Calculated properties

YPdZnGe2 (space group I-4m2), neutral Zn vacancy, 25-atom cell, from the pure elements by r2SCAN meta-GGA → E<sub>form</sub> 0.27 eV
Cu<sub>4</sub>AgTi<sub>3</sub> (space group Pmm2), neutral copper vacancy (V<sub>Cu</sub>) (next to 4 Cu and 8 Ti), pure-element reservoirs, 32-atom supercell by PET-OMat-S (machine-learned potential) → E<sub>form</sub> 1.38 eV
Ni<sub>3</sub>Pt<sub>3</sub>Fe<sub>2</sub> (space group Pmmm), neutral hydrogen interstitial (H<sub>i</sub>), pure-element reservoirs, 32-atom supercell by optPBE-vdW (remark: doubtful: it includes the strain energy of another functional's geometry) → E<sub>form</sub> 0.65 eV
AsS (space group C2/m), neutral S vacancy, 36-atom cell, As-rich by r²SCAN+D3(BJ) (remark: doubtful: it relaxed to a cell whose proportions differ from the given one's by over 8%) → E<sub>form</sub> 1.42 eV
Au5Ag (space group P4/mmm), neutral Au vacancy (site 2 of 3), 24-atom cell, Ag-rich by DFT-LDA (remark: doubtful: it includes the strain energy of another functional's geometry) → E<sub>form</sub> 1.00 eV
RaThN2 (space group P63/mmc), neutral N vacancy, 32-atom cell, from the pure elements by HSE06 hybrid DFT (remark: doubtful: it includes the strain energy of another functional's geometry) → E<sub>form</sub> 2.76 eV
Ga7P3Sb4 (space group Cm), neutral P-on-Ga antisite (site 4 of 7), 42-atom cell, from the pure elements by GGA-PBEsol → E<sub>form</sub> 1.72 eV
ordered In<sub>0.625</sub>Ga<sub>0.375</sub>N (space group Pm), neutral indium vacancy (V<sub>In</sub>) (site 2 of 5), pure-element reservoirs, 32-atom supercell by r²SCAN+D3(BJ)-ATM → E<sub>form</sub> 6.23 eV
CaSrSSe (space group R3m), neutral sulfur vacancy (V<sub>S</sub>), pure-element reservoirs, 28-atom supercell by MACE-MPA-0 (machine-learned potential) → E<sub>form</sub> 4.77 eV
Ge<sub>7</sub>S<sub>3</sub>Se<sub>4</sub> (space group Cm), neutral sulfur vacancy (V<sub>S</sub>) (site 1 of 3), pure-element reservoirs, 42-atom supercell by GGA-PBEsol → E<sub>form</sub> 2.39 eV
GaIn<sub>5</sub>P<sub>6</sub> (space group Cm), neutral indium vacancy (V<sub>In</sub>) (site 3 of 5), pure-element reservoirs, 36-atom supercell by r²SCAN+D3(BJ) → E<sub>form</sub> 4.92 eV
Sn<sub>3</sub>AgAu<sub>4</sub>Sr<sub>2</sub> (space group P-4m2), neutral strontium vacancy (V<sub>Sr</sub>), pure-element reservoirs, 30-atom supercell by r2SCAN meta-GGA → E<sub>form</sub> 3.43 eV